Simulation summary

When a neutral Sb vacancy (5-fold site) in SrCu2Sb2 (space group P4/nmm) (30-atom cell, from the pure elements) is calculated with DFT-PBE, the defect formation energy is 2.4 eV.

We ran DFT-r2SCAN on the (001) surface of YGe3 (space group Cmcm) (7.8 Å film) and found that its ⟨dNN⟩ is 2.588 Å, its separation of the film's two opposite outermost atomic planes is 6.121 Å and its min. internuclear distance is 2.430 Å.

When the (11-20) surface of ordered Hf0.5Zr0.5N (space group P-6m2) (9.4 Å film) is calculated with vdW-DF-C09, the calculated bandgap energy is 0.0 eV.

We ran SevenNet-0+D3(BJ) (machine-learned potential) on the neutral point defect V_{Sb} (6-fold site) in Bi2SbTe3 (space group P3m1) (36-atom cell, from the pure elements) and found that its defect formation energy is 0.9 eV.

We ran DFT-r2SCAN on a neutral N interstitial in Ta2NbC3 (space group P-3m1) (24-atom cell, from the pure elements) and found that its defect formation energy is 4.0 eV.

When Hf3TiO8 (space group C222) is calculated with DFT-PBEsol, the volumetric mass density is 7.480 g/cm^3, the ⟨dNN⟩ is 1.999 Å, the length of lattice vector a is 5.541 Å, the b is 10.28 Å, the lattice parameter c is 5.547 Å and the average distance d_avg from Ti to the 6 nearest atoms is 1.977 Å.

We ran DFT-PBE on the (100) surface of Al5P3As2 (space group Imm2) (5.9 Å film) and found that its surface energy is 0.9 J/m^2.

We ran DFT-PBEsol on the (10-10) surface of 4H-SiC (space group P63mc) (8.0 Å film, hydrogen-capped) and found that its ionisation energy is 5.0 eV.

When In2Al3GaN6 (space group P1) is calculated with DFT-PBEsol, the electron effective mass m* is 0.21 m_e.

We ran AM05 on the point defect Cl_{N} (next to 1 Hf, 2 Mo and 3 Ti) in Hf3Ti2MoN6 (space group Pm) (8.33% Cl) and found that its average DOS within approximately ±0.4 eV of the Fermi level is 0.333 states/eV per atom.

When the neutral point defect Zr_{Co} in Co2ZrSi2 (space group I4/mmm) (25-atom cell, from the pure elements) is calculated with DFT-PBEsol, the defect formation energy is 2.9 eV.

We ran DFT-PBE on the point defect Cl_{S} in 1T-HfS2 (under -3% of biaxial strain in the (0001) plane, 1 in 18) (remark: doubtful: it includes the strain energy of another functional's geometry) and found that its energy of substitution is -0.3 eV.

We ran DFT-PBE on TiPI (space group P3m1) (remark: doubtful: it includes the strain energy of another functional's geometry) and found that its enthalpy of formation is -0.7 eV per atom.

When the (110) surface of CrTaO4 (space group I41md) (4.6 Å film) is calculated with r2SCAN+rVV10, the ionisation energy is 6.6 eV.

When MgZnSnSiO6 (space group R3) is calculated with PBE+D3(BJ) (remark: doubtful: it includes the strain energy of another functional's geometry), the mixing energy relative to MgZnSn2O6 and MgZnSi2O6 in the R3 structure is 32.89 meV atom⁻¹.

When the neutral point defect V_{Mg} in a sheet of MgNSe3 (30-atom cell) is calculated with DFT-PBEsol (remark: doubtful), the electron work function is 5.3 eV.